DFT results

1. Ba1 P2 Pd8(001) slab in C2/m, 22.5 Å thin film: MACE-MPA-0 (machine-learned potential) surface energy σ 1.11 J m-2
2. Cu7 Pd2 Sn3 in Imm2: BLYP (remark: doubtful: it includes the strain energy of another functional's geometry) enthalpy of formation 0.12 eV per atom